Crystal  Space group  Method  Result
Ti3MgLa2Sr2O12  #1  Boltzmann equation in r2SCAN  off-diagonal fraction κOD/κL at room temperature (BTE, r2SCAN) 42.14 %; anisotropy factor κ_lat(max)/κ_lat(min) at room temperature from the BTE with the r2SCAN meta-GGA 1.20; smallest principal value of the lattice thermal conductivity tensor at room temperature from the Boltzmann transport equation with r²SCAN 2.16 W/m-K; average phonon broadening relative to mode frequency at room temperature from the BTE with the r2SCAN functional 4.50 %; r2SCAN direction-averaged lattice thermal conductivity κL at room temperature 2.38 W/m-K
Zn2CdMg2Se5  #44  Boltzmann equation in r2SCAN  off-diagonal fraction κOD/κL at room temperature (BTE, r2SCAN) 1.84 %; anisotropy factor κ_lat(max)/κ_lat(min) at room temperature from the BTE with the r2SCAN meta-GGA 1.59; smallest principal value of the lattice thermal conductivity tensor at room temperature from the Boltzmann transport equation with r²SCAN 5.21 W/m-K; average phonon broadening relative to mode frequency at room temperature from the BTE with the r2SCAN functional 1.07 %; Tr(κL)/3 at room temperature from DFT (r2SCAN) and the Boltzmann transport equation 6.81 W/m-K